Simulation summary

Within r2SCAN+U, LiFe2F7 (space group P21/c) is found to have a r2SCAN+U BTE phonon MFP at 50% thermal conductivity accumulation at 300 K of 13.2 nm and a four-phonon scattering fraction for heat-carrying modes at 300 K from the Boltzmann transport equation with r2SCAN+U of 11.8 %. Within r2SCAN+U, Mg15NiO16 (space group P4/mmm) is found to have a r2SCAN+U BTE phonon MFP at 50% thermal conductivity accumulation at 300 K of 254.8 nm and a four-phonon scattering fraction for heat-carrying modes at 300 K from the Boltzmann transport equation with r2SCAN+U of 5.0 %. Na2PbNiO4 (space group C2/c) was studied in r2SCAN+U, where its r2SCAN+U BTE phonon MFP at 50% thermal conductivity accumulation at 300 K equals 30.6 nm and its four-phonon scattering fraction for heat-carrying modes at 300 K from the Boltzmann transport equation with r2SCAN+U equals 5.6 %. Within r2SCAN+U, MgNiTiO(PO4)2 (space group Pnma) is found to have a r2SCAN+U BTE phonon MFP at 50% thermal conductivity accumulation at 300 K of 6.1 nm and a four-phonon scattering fraction for heat-carrying modes at 300 K from the Boltzmann transport equation with r2SCAN+U of 18.1 %. Sr7Mn4O15 (space group I4/mmm) was studied in r2SCAN+U, where its r2SCAN+U BTE phonon MFP at 50% thermal conductivity accumulation at 300 K equals 26.7 nm and its four-phonon scattering fraction for heat-carrying modes at 300 K from the Boltzmann transport equation with r2SCAN+U equals 8.1 %. Within r2SCAN+U, ScMoO2 (space group C2/c) is found to have a r2SCAN+U BTE phonon MFP at 50% thermal conductivity accumulation at 300 K of 87.7 nm and a four-phonon scattering fraction for heat-carrying modes at 300 K from the Boltzmann transport equation with r2SCAN+U of 8.0 %. Ca2Cu3O5 (space group Cmmm) was studied in r2SCAN+U, where its r2SCAN+U BTE phonon MFP at 50% thermal conductivity accumulation at 300 K equals 8.6 nm and its four-phonon scattering fraction for heat-carrying modes at 300 K from the Boltzmann transport equation with r2SCAN+U equals 15.6 %. (VO)2P2O7 (space group Pbcn) was studied in r2SCAN+U, where its r2SCAN+U BTE phonon MFP at 50% thermal conductivity accumulation at 300 K equals 62.3 nm and its four-phonon scattering fraction for heat-carrying modes at 300 K from the Boltzmann transport equation with r2SCAN+U equals 8.8 %.